Calculated properties

La3InTe6 (space group P-1) / r2SCAN+rVV10 / theoretical density: 6.27 g/cm^3 / decomposition energy (negative if stable): 53 meV atom⁻¹ / cohesion energy: 4.51 eV/atom